We ran DFT (PBEsol) on HgAg2GeO2Te2 (C2) and found that its mean atomic volume is 21.1 A^3/atom.